{"formula": "2×1-reconstructed Si₀.₅Ge₀.₅(100) surface, one Cl per dimer atom", "case": "etch step (*Ge)2(*GeCl)SiCl + Cl(g) → (*Ge)(*GeCl)SiCl2 + *Ge• (Cl• breaking the Si-Ge back bond, from the Si side), initial first coordination shell of one Si: Cl at 2.04 Å and Ge at 2.38, 2.39, 2.46 Å, in-plane cell area 1.22 nm²", "xc": "r²SCAN+rVV10", "remark": "one random arrangement of the alloy; the saddle may be that of another motion", "Si-Cl separation at the saddle point (bond formed in the reaction) [Å]": 5.02, "silicon-germanium distance in the transition-state geometry, for the bond that breaks [Å]": 2.39, "lower bound on the magnitude of the transition-state imaginary frequency [cm^-1]": 19}